DFT results

1. CsHgScSe3 (Pnma): r²SCAN+rVV10 E_f -1.31 eV atom⁻¹
2. RbH (P63/mmc, #194): r2SCAN mass density 2.17 g/cm^3, decomposition energy (negative if stable) 43 meV/atom [experimental value: RbH (rock salt, Fm-3m): density 2.6 g/cm³ (direct determination)]
3. SrPb2F6 (I4/mmm, #139): r2SCAN (remark: without LO-TO splitting) top zone-centre optical mode 343 cm-1
4. PbPtO3 (Pnma, #62): r2SCAN E_f -0.88 eV atom⁻¹